Calculated properties

Compound  System  Functional  Remark  Magnitude of the difference between its faces' vacuum levels [eV]  Change in ionisation energy from the bare film (from the bulk band edge, mean of both faces) [eV]
unsupported (110) nanosheet comprising 8 cationic layers of orthorhombic Pca21-ZrO2  polar along c, each face carrying 1 HF per 37 Å² surface cell  r2SCAN+rVV10  not checked against measurements; sensitive to the arrangement of H  0.00  1.42